DFT results

| crystal | case | functional | remark | result |
|---|---|---|---|---|
| oxygen vacancy with incorporated nitrogen near the interface between amorphous SiO$_2$ and the amorphous InGaZnO$_4$ beneath it | 0.8 Å deep in a-InGaZnO$_4$, measured from interface 1 | TASK | one site in one model; shallow levels aren't counted; includes a wider rearrangement of the stack; a more oxidized form may be more stable | equilibrium trap charge state with E$_F$ at E$_v$ of a-InGaZnO$_4$ 5 e |
| N on O's site with added F near the interface of amorphous Al2O3 on amorphous InGaZnO4 | 0.2 Å into the amorphous InGaZnO4 from interface 1 | r2SCAN meta-GGA | one site in one model; shallow levels aren't counted; includes a wider rearrangement of the stack; its depth differs with its charge | equilibrium trap charge state with E$_F$ at E$_v$ of a-InGaZnO$_4$ 4 e; charge state of lowest formation energy at the conduction band minimum of amorphous InGaZnO$_4$ -1 e |